Simulation summary

DFT-PBE gives the (11-20) surface plane of hexagonal IrRu (space group P-6m2, No. 187) (film 6.8 angstroms in thickness) an average nearest-neighbor distance ⟨dNN⟩ of 2.602 Å, a slab thickness d between the centres of the outermost atoms of 5.206 Å and a min. internuclear distance of 2.598 Å. DFT-PBE gives the (100) surface plane of tetragonal CoHfNiSi2 (space group I-4m2, No. 119) (film 7.5 angstroms in thickness) an average nearest-neighbor distance ⟨dNN⟩ of 2.321 Å, a slab thickness d between the centres of the outermost atoms of 6.022 Å and a min. internuclear distance of 2.203 Å. DFT (r2SCAN) predicts that the (11-20) surface plane of alpha-CuGaO2 (film 7.4 angstroms in thickness) has an average nearest-neighbor distance ⟨dNN⟩ of 1.859 Å, a slab thickness d between the centres of the outermost atoms of 5.979 Å and a min. internuclear distance of 1.827 Å. DFT-PBE predicts that the (010) surface plane of orthorhombic CuLiNbZr (space group Pmm2, No. 25) (film 15.2 angstroms in thickness) has an average nearest-neighbor distance ⟨dNN⟩ of 2.619 Å, a slab thickness d between the centres of the outermost atoms of 14.20 Å and a min. internuclear distance of 2.375 Å.